| crystal | system | theory | remark | result |
|---|---|---|---|---|
| adsorbed Mo(CO)6 on tetragonal MoSi2(112) (Si termination, 19.4 Mo/nm² preadsorbed) | 1.65 nm² cell | rev-vdW-DF2 | an adsorbed state may be short-lived | minimum Mo(ads)-Mo(surf) bond distance 2.83 Å; closest C(ads)–Mo(surf) contact 2.03 Å; closest O(ads)–Mo(surf) contact 2.03 Å; max. Mo-C bond length (adsorbate) 2.41 Å; max. C-O bond length (adsorbate) 1.40 Å |
| free-standing HfO2 slab (parent phase: polar orthorhombic Pca21, orientation: (111), cation layers: 5) | polar axis c, with 1 × (3 O replaced by 2 N) on each face per 45 Å² cell | one-shot HSE06 on r2SCAN+rVV10 orbitals and geometries | not checked against measurements | E(parent bulk) − E(monoclinic P21/c bulk) 71.9 meV per cation; ionisation energy change ΔIE from the bare film (bulk band-edge reference, two-face average) -0.09 eV |
| adsorbed SiHCl on Si-terminated tetragonal WSi2(112) | - | rev-vdW-DF2 | this method missed its lab check | formation energy relative to SiH4(g), HCl(g) and H2(g) -1.53 eV |
| gaseous InMe | name: methylindium | binary-encounter-Bethe (BEB) theory on Hartree-Fock orbitals with an ωB97M-V threshold | not checked against measurements | Maxwell-averaged electron ionisation rate coefficient ⟨σv⟩ at Te = 2 eV 8.1e-16 m³/s; Maxwell-averaged electron ionisation rate coefficient ⟨σv⟩ at Te = 3 eV 4.1e-15 m³/s; Maxwell-averaged electron ionisation rate coefficient ⟨σv⟩ at Te = 5 eV 1.8e-14 m³/s; Maxwell-averaged electron ionisation rate coefficient ⟨σv⟩ at Te = 10 eV 7e-14 m³/s |
| the reaction Al(CH2CHCH2)I2* → AlI2* + CH2CHCH2* on Al/Ir-terminated IrAl(110) | - | harmonic transition-state theory on RPBE//rev-vdW-DF2 | - | log10 k_fwd (s⁻¹) at 200 °C 6.5; log10 k_fwd (s⁻¹) at 300 °C 7.8; log10 k_fwd (s⁻¹) at 400 °C 8.6; lg(k_rev/s⁻¹) at 300 °C, site-normalised, unit coverages 5.4; common logarithm of the reaction probability per molecule striking the surface from the gas at 300 °C 0.0 |
| reaction Ta(Cp)* → Ta* + (Cp)* on Si-terminated TaSi2(10-12) | - | harmonic transition-state theory on r2SCAN+rVV10//rev-vdW-DF2 | the same calculation in rev-vdW-DF2 missed its lab check on barriers; the saddle has no imaginary mode on a rigid slab; DFT didn't follow the whole path | log10 k_fwd (s⁻¹) at 200 °C -14.9; log10 k_fwd (s⁻¹) at 300 °C -10.0; log10 k_fwd (s⁻¹) at 400 °C -6.5 |
| Cl_O defect in a W(110)/m-HfO2(010)/W(110) MIM structure with 5.6 additional O atoms per nm² | 2.1 Å from the electrode's outer plane at interface 1, at a site bonded to 2 Hf + 2 W, 9.4×10¹³ per cm² | HSE06 | one site in one model; the defect moves or rebonds away from this site; includes another atom's leaving its site; includes a wider rearrangement of the stack; not checked against measurements | E_form (EF = electrode Fermi level, μ referenced to molecular Cl2 and O2) 3.89 eV |
| atomic H adsorbed on fluorinated bixbyite In2O3(111), with 10.1 F per nm² | coverage 0.56 per nm² | r2SCAN+rVV10 | a self-trapped state could be lower; the gap nearly closes, so it's sensitive to the cell and method; one of several forms of this termination | net charge of the adsorbed species by Bader partitioning 0.64 e; adsorption-induced vacuum level shift -0.49 eV; modulus of the adsorbate's Hirshfeld-projected spin magnetic moment 0.00 μ_B |
| Ir(acac)2 adsorbed on Ir(211) | acac: acetylacetonate | rev-vdW-DF2 | - | net charge of the adsorbed species by Bader analysis -0.46 e; adsorption-induced work function shift Δφ for a surface area of 1.82 nm² per adsorbate -1.02 eV; top harmonic vibrational frequency of the adsorbed species 3058 1/cm |
| gas-phase reaction Mo(NH2)6 → Mo(NH2)5 + NH2 | - | a collision-limit estimate on ωB97M-V//PBE0-D3(BJ) | not checked against measurements | log10(k∞,max/s⁻¹) at 200 °C 5.6; log10(k∞,max/s⁻¹) at 300 °C 8.2; log10(k∞,max/s⁻¹) at 400 °C 10.0 |
| gas-phase reaction SiF(OH)3 → Si(OH)3 + F | - | CCSD(T)//PBE0-D3(BJ) | - | bond dissociation enthalpy (BDE) at 298 K 688.0 kJ mol⁻¹ |
| bare (001) surface of C54-TiSi2 | Si atom (bonded to H and 3 C) of intact adsorbed SiHMe3, coverage 0.64 per nm² | r2SCAN ΔSCF on r2SCAN+rVV10 geometries | not checked against measurements; the thin slab distorts; the surface is metastable, as it has a lower form; at best metastable, as a reacted form is lower | core-level Si 2p3/2 binding-energy shift (relative to Si bonded to H and 3 C in gaseous SiHMe3, after adding the adsorbate-free surface's work function) -0.90 eV; initial-state part of the Si 2p3/2 shift (relative to Si bonded to H and 3 C in gaseous SiHMe3, after adding the adsorbate-free surface's work function) 1.07 eV; final-state (screening) part of the Si 2p3/2 shift (relative to Si bonded to H and 3 C in gaseous SiHMe3, after adding the adsorbate-free surface's work function) -1.97 eV |
| RuO4 on bare tetragonal rutile SnO2(110) | coverage 0.78 per nm², intact | RPBE-D3//r2SCAN+rVV10 | not checked against measurements; depends on the slab's thickness | E_slab+ads − E_slab − E_ads,free -0.82 eV |
| tetragonal-phase ZrO2 with space group P42/nmc | clamped to the polar phase's (001) plane at -1% biaxial strain, in its own lowest orientation | r²SCAN | the same calculation in r2SCAN+rVV10 missed its lab check | ⟨ε^S⟩, static relative permittivity 49.5; clamped static out-of-plane κ for a fourfold axis lying in the film plane 69.2; lowest principal low-frequency permittivity at constant strain, electronic plus ionic 17.9; intermediate principal value of the clamped static dielectric tensor 61.3; ε_max^S (static, largest principal value) 69.2 |
| the aqueous oxidation of the In-P bond of In(OH)2(H2O)-PH2 (a cluster model of InP) by HO2⁻ | 3 further explicit waters, etchant at 1 mol/L, multistep oxidation | r2SCAN-D4/SMD//B3LYP-D4 | this method missed its lab check; includes the metal's uptake of water; the metal may hold too few waters | ΔG of the reactant complex vs. separated reactants (25 °C) -43.3 kJ mol⁻¹; Gibbs energy of the first transition state relative to the separated reactants (P-O forms, O-O breaks and 2 H transfers, 25 °C) 21.1 kJ/mol; Gibbs energy of the first intermediate relative to the separated reactants (with the bond whole and no new group other than water on the metal after the oxidant has split, 25 °C) -356.9 kJ/mol; ΔG_TS2 relative to the free reactants (In-O bond forming, T = 25 °C) -343.4 kJ mol⁻¹; Gibbs energy of the second intermediate relative to the separated reactants (with the bond whole and a new group other than water on the metal after the oxidant has split, 25 °C) -346.4 kJ/mol; ΔG(separated reactants → TS3) at 25 °C with 2 H transfers in TS3 -327.3 kJ mol⁻¹ |
| dissociative attachment process e + PtS2 → S + PtS⁻ in the gas phase | - | r2SCAN-D4//ωB97X-D3(BJ) | not checked against measurements | Eth (thermochemical, 0 K) 1.74 eV |